The (201) surface of BaAg2Te2 (Pnma) was studied in r2SCAN+rVV10 (remark: may be polar), where its surface energy equals 0.6 J/m2. PbSb2S4 (Pnma) was studied in DFT-r2SCAN, where its magnetic moment equals 0.0 μB/atom. Within DFT-r2SCAN, MnFe2 (Fd-3m) is found to have a largest atomic moment of 4.11 μB, a magnetisation of 1.42 T, a size of the spin polarisation at Fermi level of 62 % and a lead of parallel spins over the best other order of -59 meV per magnetic atom. BaSr2Ge3O9 (P-1) was studied in DFT-r2SCAN, where its shear modulus equals 35 GPa and its Young's modulus equals 90 GPa.